Zn₂SrRb₂S₄ (C2/m, #12) by PBEsol => effective mass of electrons 0.27 m_0
C₅H₃I₂N (Fmm2, #42), at 1 GPa by rVV10 => effective mass of electrons 0.80 m_0
N (Immm, #71), at 3 GPa by rev-vdW-DF2 (remark: doubtful: two programs disagree under rev-vdW-DF2) => effective mass of electrons 1.46 m_0
Ga₄AlNP₄ (P1, #1), -0.8% biaxial strain in the (001) plane by r²SCAN (remark: doubtful) => effective mass of electrons 0.35 m_0
tetragonal urea (CH₄N₂O), at 1 GPa by LDA => effective mass of electrons 0.78 m_0
C₂₂H₁₂S₂ (P2₁, #4) by PBEsol+D3 => effective mass of electrons 2.44 m_0
Pb5Te2I6 (C2/m) by r2SCAN+rVV10 => effective mass of electrons 0.47 m_0
Zn₄SnSe₅ (I4̄m2, #119) by optB88-vdW (remark: doubtful) => effective mass of electrons 0.46 m_0
SbICl₆ (P4̄2₁m, #113) by rev-vdW-DF2 (remark: doubtful) => effective mass of electrons 7.50 m_0
ZnCdSr₂O₂Se₂ (P3m1, #156) by BLYP => effective mass of electrons 0.19 m_0
SrPbPBr (R3m, #160), +1% uniaxial strain along [1-100] by rev-vdW-DF2 => effective mass of electrons 0.27 m_0
C₂H₈ClNOGe (P1̄, #2) by rVV10 => effective mass of electrons 1.14 m_0
PbI₂, two-dimensional structure, -0.5% biaxial strain in its plane by r²SCAN => effective mass of electrons 0.28 m_0
N-Nb₂O₅ (C2/m, #12), -2% biaxial strain in the (001) plane by r²SCAN => effective mass of electrons 0.77 m_0; vs observed: Nb2O5 (α): electron mass = 4 m_e (oxygen-deficient, n-type, Seebeck effect)
2H-ScCuO2 (P63/mmc), +0.75% uniaxial strain along [0001] by r²SCAN => effective mass of electrons 1.05 m_0
NiFr₂H₄ (I4/mmm, #139) by LDA => effective mass of electrons 0.51 m_0
MoZn₂O₄ (C2/c, #15) by WC (remark: doubtful: the cell may not be fully relaxed) => effective mass of electrons 0.46 m_0
Hf₂GeSiO₈ (P2/m, #10) by TPSS => effective mass of electrons 0.44 m_0
Na₃AsS₄ (Pmn2₁, #31) by PBEsol => effective mass of electrons 0.59 m_0
Ba6MoWO12 (R-3), +1% biaxial strain in the (10-10) plane by r²SCAN => effective mass of electrons 1.64 m_0
C₈H₁₀N₂O₆ (P1, #1), at 3 GPa by r2SCAN+D3(BJ) (remark: doubtful) => effective mass of electrons 3.68 m_0
Mg₅Be₂S₄Se₃ (R3m, #160) by mBJ => effective mass of electrons 0.33 m_0
C₃H₇NO₂Se (P2₁2₁2₁, #19) by HSE06+D3(BJ) => effective mass of electrons 1.74 m_0
C₁₅H₁₅N₃O₂ (P1̄, #2), at 3 GPa by rVV10 => effective mass of electrons 2.15 m_0
CSe (Pnma, #62) by PBEsol+D3(BJ) (remark: doubtful) => effective mass of electrons 1.47 m_0
In₂BaO₄ (I4/mmm, #139), on the lattice of SrIn2O4 by r2SCAN+D3(BJ) => effective mass of electrons 0.31 m_0
y-Y₂Si₂O₇, +0.5% biaxial strain in the (010) plane by PBEsol => effective mass of electrons 0.47 m_0
Zn₂SrK₂S₄ (C2/m, #12) by PBEsol => effective mass of electrons 0.28 m_0
NiCaO₃ (P6₃mc, #186) by HLE17 (remark: doubtful) => effective mass of electrons 3.18 m_0
Sn3Pb4SeTe6 (C2/m) by r²SCAN => effective mass of electrons 0.17 m_0
AuCuCs₂C₄ (P4/mmm, #123) by r²SCAN => effective mass of electrons 0.41 m_0
Ga₂Te₅ (I4/m, #87) by PBEsol (remark: doubtful) => effective mass of electrons 0.15 m_0